Simulation summary

## monoclinic hafnium dioxide, complex formed by carbon at the oxygen position and magnesium at the hafnium position, charge 0, spin 1, on the O site with 3 Hf at a mean 2.08 Å, about C1 symmetry, nucleus: Hf with 6 O at 2.09 to 2.18 Å and 1 C at 2.34 Å, 2.34 Å from the atom with the most spin
r2SCAN on HSE06 geometries results
remark: the ground state is unsure; the isotropic part lacks core polarization
isotropic ¹⁷⁷Hf hyperfine coupling a: 46.3 MHz
axial ¹⁷⁷Hf hyperfine coupling b (A∥ = a + 2b): 4.66 MHz